First-principles data

formula & space group & system & theory & remark & result & experiment \\
\hline
BaMg$_2$Pb$_2$ & P4/nmm, No. 129 & +0.75% biaxial strain in the (001) plane & DFT (PBEsol) & doubtful & density of states within about 0.2 eV of the Fermi level 0.260 states/eV per atom & - \\
B1 HfC & - & - & DFT (PBEsol) & - & Poisson's ratio (Hill average) 0.195; longitudinal speed of sound in a polycrystal 6.306 km/s; transverse speed of sound in a polycrystal 3.880 km/s; elastic Debye temperature 553.0 K & Poisson's ratio 0.18 (cubic), Debye temperature 552 K (NaCl type, from elastic constants) \\